crystal, system, method, remark, result
α-cristobalite SiO2(101) surface with 4.9 single silanol groups per nm², "band of the O-H stretch of OH bonded to Si (one mode per cell) at the reacting site before the step O-SiMe3* + ZrCl4 → O-ZrCl3* + SiMe3Cl (earlier: SiMe3(NMe2) binds at O-H and loses NMe2 as HNMe2), in-plane cell area of 1.6 nm²", rev-vdW-DF2, such values missed their lab check in r2SCAN+rVV10, harmonic vibrational frequency 3653 1/cm
otherwise H-terminated Si(001)-2×1, "band of the antisymmetric C-H stretch of CH3 bonded to Si (2 modes per cell) at the reacting site after the step SiH3CH3(g) → SiH3* + CH3* (at the two atoms of one dimer (bare Si and bare Ge)), in-plane cell area of 2.4 nm²", DFT-PBEsol, the product may have lower forms, intensity-weighted ⟨ν̃_harm⟩ 3038 1/cm
amorphous HfO2 surface carrying 6.7 × 10¹⁴ OH/cm², "band of the antisymmetric Hf-O stretch of O bonded to two Hf (mixed with the antisymmetric Hf-O stretch of OH bonded to two Hf; one mode per cell) at the reacting site after the step O-H* + O-HfCl3* → (O)2HfCl2* + HCl (earlier: HfCl4 binds at O-H and loses Cl as HCl), in-plane cell area of 1.2 nm²", r2SCAN+rVV10, "such values missed their lab check in r2SCAN+rVV10; one small patch, and a learned potential made the glass; the product may have lower forms", harmonic vibrational frequency 659 1/cm